When the recoil ejection of NH from the surface of rearranged form of amorphous Si3N4 with F and NH (kick along the outward normal to the group NH as a whole, which has 2 N-Si bonds to the surface and whose N lies 0.68 Å below the highest atom, 1.16 nm² cell at 0 K, one trajectory after a recoil of 8.585 eV) is calculated with r2SCAN molecular dynamics (remark: a learned potential made the glass), the greatest force pulling the NH back is 7.41 eV/Å, the rise of the NH at the greatest force is 0.53 Å, the angle of its flight from the normal (as the NH comes clear) is 59 degrees, the kinetic energy of its lateral motion (as the NH comes clear) is 0.39 eV, the kinetic energy of its rotation and vibration (as the NH comes clear) is 0.16 eV and the kinetic energy of the slab (as the NH comes clear) is 0.76 eV.